Computed values

aqueous conversion of [SbF(OH)2(H2O)] (seesaw, singlet) to [SbF(OH)2] (trigonal pyramidal, singlet), H₂O(l) used to balance the equation / LC-ωPBE-D3(BJ)/SMD//B3LYP-D4 with no outer waters (remark: not checked against measurements) / standard Gibbs energy difference (products − reactants) at 25 °C -9.9 kJ/mol
the aqueous conversion of [Ba(HPO4)(H2O)7] (square antiprismatic, singlet, ligand bound by 1 phosphoryl O, protonated at phosphoryl O) to [Ba(HPO4)(H2O)8] (capped square antiprismatic, singlet, ligand bound by 1 phosphoryl O, protonated at phosphoryl O), balanced by liquid water; ligand, in any protonation state: phosphate / ωB97M-V/SMD//B3LYP-D4 with 12 explicit outer waters and a learned potential's vibrations (remark: not checked against measurements; unsure by about 10 kJ/mol) / standard Gibbs energy difference (products − reactants) at 25 °C 13.0 kJ/mol
aqueous conversion of [Sr(NH3)(OH)(H2O)5]⁺ (pentagonal bipyramidal, singlet) to [Sr(NH3)(OH)(H2O)6]⁺ (dodecahedral, singlet), H₂O(l) used to balance the equation / LC-ωPBE-D3(BJ)/SMD//B3LYP-D4 with no outer waters (remark: not checked against measurements) / standard Gibbs energy difference (products − reactants) at 25 °C 3.1 kJ/mol
conversion of singlet octahedral [AlF(OH)(H2O)4]⁺ to singlet trigonal bipyramidal [AlF(OH)(H2O)3]⁺ in aqueous solution, H₂O(l) used to balance the equation / LC-ωPBE-D3(BJ)/SMD//B3LYP-D4 with no outer waters (remark: not checked against measurements) / standard Gibbs energy difference (products − reactants) at 25 °C 8.1 kJ/mol
the aqueous conversion of [Hf(C2O4)(OH)2(H2O)3] (pentagonal bipyramidal, singlet, ligand bound by 2 carboxyl O) to [Hf(C2O4)(OH)2(H2O)4] (dodecahedral, singlet, ligand bound by 2 carboxyl O), balanced by liquid water; ligand, in any protonation state: oxalate / ωB97M-V/SMD//B3LYP-D4 with 12 explicit outer waters and a learned potential's vibrations (remark: not checked against measurements; unsure by about 10 kJ/mol) / standard Gibbs energy difference (products − reactants) at 25 °C 15.0 kJ/mol
aqueous conversion of C3H6NO2S⁻ (singlet, protonated at thiol S) to C3H6NO2S⁻ (singlet, protonated at amine N), ligand, in any protonation state: L-cysteinate / ωB97M-V/SMD//B3LYP-D4 with no outer waters (remark: not checked against measurements) / standard Gibbs energy difference (products − reactants) at 25 °C 23.8 kJ/mol
the aqueous conversion of [TiF(H2O)5]³⁺ (octahedral, singlet) to [TiF(H2O)6]³⁺ (capped trigonal prismatic, singlet), balanced by liquid water / ωB97M-V/SMD//B3LYP-D4 with 12 explicit outer waters and a learned potential's vibrations (remark: not checked against measurements; unsure by about 10 kJ/mol) / standard Gibbs energy difference (products − reactants) at 25 °C 41.0 kJ/mol
the aqueous conversion of [Co(C3H5O3)(H2O)5]⁺ (octahedral, quartet, ligand bound by 1 carboxyl O, protonated at alcohol O) to [Co(C3H5O3)(H2O)4]⁺ (octahedral, quartet, ligand bound by 1 alcohol OH and 1 carboxyl O, protonated at coordinated alcohol O), balanced by liquid water; ligand, in any protonation state: L-lactate / ωB97M-V/SMD//B3LYP-D4 with no outer waters (remark: not checked against measurements) / standard Gibbs energy difference (products − reactants) at 25 °C -4.2 kJ/mol
aqueous conversion of [TeO2(OH)4]²⁻ (octahedral, singlet) to [TeO4]²⁻ (tetrahedral, singlet), H₂O(l) used to balance the equation / PBE0-D3(BJ)/SMD//B3LYP-D4 with no outer waters (remark: not checked against measurements) / standard Gibbs energy difference (products − reactants) at 25 °C -17.0 kJ/mol
aqueous conversion of [HfCl3(OH)(H2O)2] (octahedral, singlet) to [HfCl3(OH)(H2O)3] (pentagonal bipyramidal, singlet), H₂O(l) used to balance the equation / LC-ωPBE-D3(BJ)/SMD//B3LYP-D4 with no outer waters (remark: not checked against measurements) / standard Gibbs energy difference (products − reactants) at 25 °C 19.3 kJ/mol
aqueous conversion of [MnCl2(H2O)4] (octahedral, sextet) to [MnCl2(H2O)3] (trigonal bipyramidal, sextet), H₂O(l) used to balance the equation / PBE0-D3(BJ)/SMD//B3LYP-D4 with no outer waters (remark: not checked against measurements) / standard Gibbs energy difference (products − reactants) at 25 °C -3.5 kJ/mol
aqueous conversion of [In(C2H8N2)2(H2O)2]³⁺ (octahedral, singlet, ligand bound by 4 amine N) to [In(C2H8N2)(C2H9N2)(OH)(H2O)2]³⁺ (octahedral, singlet, ligand bound by 3 amine N, protonated at amine N), balanced by liquid water; ligand, in any protonation state: ethylenediamine / LC-ωPBE-D3(BJ)/SMD//B3LYP-D4 with no outer waters (remark: not checked against measurements) / standard Gibbs energy difference (products − reactants) at 25 °C 21.1 kJ/mol